First-principles data

An O atom (bonded to 2 In and 2 Zn; 2.86 Å from the defect) at an O vacancy holding two H (charge +2; as one H on metal and a hydroxyl; the missing O was bonded to 2 In and 2 Zn; nearest metals Zn at 2.0 Å, In at 2.1 Å, In at 2.6 Å, Zn at 3.0 Å and Zn at 3.0 Å) in amorphous ternary oxide containing indium and zinc in a mole ratio of 1 to 2 was studied in LAK on r²SCAN geometries (remark: such values missed their lab check; a learned potential made the glass), where its ¹⁷O QCC (C_Q) equals 1.95 MHz.

Within B2GP-PLYP-D3(BJ)//ωB97X-D3(BJ), the gas-phase dissociative ionization e⁻ + GeMeCl2 → GeCl2⁺ + CH3 + 2 e⁻ (remark: not checked against measurements) is found to have a 0 K thermochemical limit for the reaction of 11.32 eV.

an extra Sb atom in amorphous Si2N2O (Fermi level at mid-gap) was studied in HSE06 on r²SCAN geometries (remark: not checked against measurements; a learned potential made the glass; the guest binds to a flaw of the glass in some cells), where its charge state with the lowest formation energy equals 1 e.

The reaction Si-O + H2 → Si-H + H-O of one molecule with one Si-O bond in fluorinated silicate glass (SiOF) containing 7 at.% F (Si36F8O68 cell) (at one 1.62 Å bond picked as typical, with the attacked Si bonded to 4 O, and the leaving O to 2 Si at an angle of 150° to the bond, with the molecule beside it, before it reacts) was studied in r²SCAN+rVV10 (remark: the glass is a bond-switching model), where its Si–O distance (attacked atom to leaving atom) equals 1.62 Å, its Si–H attack distance (target atom to the attacking atom of the molecule) equals 4.25 Å, its distance between the molecule's attacking and transferred hydrogen atoms equals 0.75 Å and its d(O_leaving–H_transferred) equals 5.39 Å.

Mg-doped antipolar orthorhombic Pbca ZrO2 with 9.38% Mg on the cation sites and 4.69% charge-compensating O vacancies on the O sites (stress-free, one quasi-random Zr29Mg3O61 cell) was studied in HSE06 on r²SCAN+rVV10 geometries (remark: not checked against measurements; a more distorted form of the stress-free polar phase is lower), where its ΔE relative to the polar Pca2_1 phase equals -14.2 meV per formula unit.

Within ωB97M-V//ωB97X-D3(BJ), the gas-phase dissociation C6F12O⁻ → i-C3F7⁻ + CF3CF2CO (parent molecule: perfluoro(2-methyl-3-pentanone)) (remark: not checked against measurements) is found to have a ΔE_diss(0 K) of 2.37 eV.

The removal of one surface atom as SiF4(g) on rearranged form of amorphous SiO2 with F, after replacing 1.4 O per nm² by 2 F each (1.45 nm² cell) was studied in r²SCAN+rVV10 (remark: not checked against measurements; an upper bound; one patch of a glass that a learned potential made), where its removal energy at the easiest site found, with any ligands taken from the surface equals 6.80 eV.

The reaction [C2H3O2]* + MoO2Br2 → Br* + [C2H3O2]MoO2Br* at a full inhibitor layer of acetic acid (bound by AcOH + OH* → C2H3O2* + H2O; 5.4 per nm²) on a-Al2O3 with an OH site density of 7.2 sites/nm² (1.11 nm² cell, gas at 10 Pa) was studied in transition-state theory on ωB97M-V//r²SCAN+rVV10 (remark: not checked against measurements; a chelated product may be lower; from a constrained structure, not a true saddle; includes a rearrangement of the surface; one patch of a glass that a learned potential made; other bonds change too; the product can fall back, so it assumes a further step that takes 1 s; the reference layer relaxed to a lower form; the slab has a lower form; with estimated vibrations), where its log10(net TOF / s⁻¹) at 250 °C, without competing reactions equals -15.7, its log10(net TOF / s⁻¹) at 400 °C, without competing reactions equals -15.3 and its log10(net TOF / s⁻¹) at 550 °C, without competing reactions equals -15.0.

Interstitial Sb in β-Ga2O3 in C2/m (in the lowest form on its migration path) was studied in DFT-HSE06 (remark: a rival form or path lies close; not checked against measurements), where its lowest principal value of the force dipole tensor at defect charge q = +3, Fermi level at the top of the valence band (positive when it dilates the crystal) equals 15.6 eV, its middle principal elastic dipole moment at charge +3, Fermi level at VBM (sign convention: positive expands the crystal) equals 21.0 eV and its highest principal component of the elastic dipole tensor, P_max (charge state +3, Fermi level at the valence band maximum, positive for expansion of the host) equals 37.4 eV.

Within r²SCAN+rVV10, initially bare Cu(111), after adsorbing 9.1 S per nm² (0.66 nm² cell) (remark: a rebuilt layer, which a real surface needn't reach) is found to have a broken backbonds per supercell of 18.

Within DFT (LDA), Y-doped monoclinic Hf0.5Zr0.5O2 (P21/c) with Y on 6.25% of cation sites and charge-compensating vacancies on 1.56% of O sites (clamped to the polar phase's (001) plane at -1% biaxial strain, in its own lowest orientation, one quasi-random Hf15Zr15Y2O63 cell) (remark: not checked against measurements) is found to have an energy relative to the polar orthorhombic Pca2_1 film of -18.8 meV per formula unit.

the decomposition of surface-bound Al(C2H5)Br to surface-bound AlBr and C2H5 on aluminum-terminated Al3Ta(110) was studied in optB88-vdW//rev-vdW-DF2 (remark: the same calculation in rev-vdW-DF2 missed its lab check; the saddle has no imaginary mode on a rigid slab), where its forward barrier Ea,fwd, referenced to the adsorbed reactant equals 0.83 eV.

Within ωB97M-V//ωB97X-D3(BJ), the gas-phase dissociation Hf(MeCp)(NMe2)3 → Hf(NMe2)3 + MeCp (remark: not checked against measurements) is found to have a ΔE_diss(0 K) of 4.42 eV.

HfCl4 adsorbed on a full inhibitor layer of aniline (bound by aniline + OH* → C6H6N* + H2O; 2.3 per nm²), less one molecule per cell, on monoclinic ZrO2(-111), hydroxylated (4.5 bridging OH per nm²) (1.33 nm² cell, gas at 10 Pa) was studied in transition-state theory on HSE06-D3(BJ)//r²SCAN+rVV10 (remark: not checked against measurements; with estimated vibrations), where its log10 θeq of the intact molecule at 250 °C, neglecting reactions equals 0.0.

the reactant complex of the gas-phase oxidative addition Ir(EtCp) + SiH2Cl2 → IrH(SiHCl2)(EtCp) (triplet) was studied in PBE0-D3(BJ)//ωB97X-D3(BJ) (remark: not checked against measurements; strong spin-orbit coupling is left out), where its enthalpy relative to the separated reactants at 298 K equals -120.1 kJ mol⁻¹.

Within RPBE, Al6Re in Cmcm, orthorhombic (remark: not checked against measurements) is found to have a Fermi surface area (both spin channels included) of 10.2 Å⁻², an average carrier speed at the Fermi level of 5.59 ×10⁵ m/s and a density of states at the Fermi level of 0.217 states/(eV atom).